Simulation summary

Calculations on the recoil ejection of H from the surface of Ru(0001), with a full layer of H in fcc hollows (kick along the outward normal to the H atom, which has 3 H-Ru bonds to the surface and is outermost, 1.01 nm² cell at 0 K) with r²SCAN molecular dynamics (remark: this method missed its lab check on differences between elements' cohesive energies) yield an E_th for recoil ejection of 2.91 eV and a recoil threshold energy normalised by the frozen-atom removal energy of 1.00.
With r²SCAN molecular dynamics, we obtain for the recoil ejection of Si(OH)2 from the surface of α-quartz SiO2(0001) with 9.7 geminal silanols per nm² (1.44 nm² cell, 0 K, initial velocity along the outward normal given to the whole Si(OH)2 unit, which is anchored by 2 Si-O bonds and whose Si sits 1.00 Å below the top atom) (remark: not checked against measurements; may be off, as the trajectory didn't conserve energy well; the threshold for a recoil of one of its atoms alone could be quite different) a threshold recoil energy (at which the Si leaves as SiO(OH)2) of 16.6 eV.
Calculations on the recoil ejection of SiF3 from the surface of H-terminated Si(100)-(2×1) (one H per dimer atom) after addition of 3.4 HF per nm² (SiF3 recoiling as a unit along the outward normal, bound to the surface by 1 Si–Si bond, its Si initially 1.08 Å below the uppermost atom, 1.18 nm² supercell at 0 K) with r²SCAN molecular dynamics (remark: this method missed its lab check on differences between elements' cohesive energies; the threshold for a recoil of one of its atoms alone could be quite different) yield an E_th for recoil ejection of 4.65 eV and a recoil threshold energy normalised by the frozen-atom removal energy of 1.45.
Calculations on the recoil ejection of Cl from the surface of Cl-modified Cu(110) (2.8 Cl nm⁻² added to the bare surface) (chlorine at the very top of the slab, attached through 2 Cl–Cu bonds, recoiling perpendicularly outward, 0 K, 0.72 nm² cell) with r²SCAN molecular dynamics (remark: this method missed its lab check on differences between elements' cohesive energies) yield an E_th for recoil ejection of 3.91 eV and a recoil threshold energy normalised by the frozen-atom removal energy of 1.05.
Calculations on the recoil ejection of N from the surface of bare TiN(100) (kick 50° from the outward normal at a random open azimuth to the N atom, which has 5 N-Ti bonds to the surface and is outermost, 0.71 nm² cell at 0 K) with r²SCAN molecular dynamics (remark: not checked against measurements; it probably has to squeeze past another atom) yield an E_th for recoil ejection of 12.0 eV and a recoil threshold energy normalised by the frozen-atom removal energy of 1.43.
Calculations on the recoil ejection of NH from the surface of β-Si3N4(0001) with 6.0 F and 6.0 NH per nm² (kick 50° from the outward normal at a random open azimuth to the group NH as a whole, which has 2 N-Si bonds to the surface and whose N lies 1.32 Å below the highest atom, 1.50 nm² cell at 0 K) with r²SCAN molecular dynamics (remark: not checked against measurements; the threshold for a recoil of one of its atoms alone could be quite different) yield an E_th for recoil ejection of 11.4 eV and a recoil threshold energy normalised by the frozen-atom removal energy of 1.50.
With r²SCAN molecular dynamics, we obtain for the recoil ejection of O from the surface of fluorinated m-HfO2(-111) slab with F coverage of 18.3 nm⁻² (kick 25° from the outward normal at a random open azimuth to the O atom, which has 3 O-Hf bonds to the surface and lies 1.84 Å below the highest atom, 1.31 nm² cell at 0 K) (remark: not checked against measurements) an E_th for recoil ejection of 11.3 eV and a recoil threshold energy normalised by the frozen-atom removal energy of 1.14.
Calculations on the recoil ejection of GeH2 from the surface of H-passivated Si0.5Ge0.5(100)-2×1 (one H on every dimer atom) after an uptake of 1.6 HCl/nm² (kick along the outward normal to the group GeH2 as a whole, which has 1 Ge-Ge and 1 Ge-Si bonds to the surface and whose Ge lies 1.82 Å below the highest atom, 1.22 nm² cell at 0 K) with r²SCAN molecular dynamics (remark: not checked against measurements) yield an E_th for recoil ejection of 5.63 eV and a recoil threshold energy normalised by the frozen-atom removal energy of 1.29.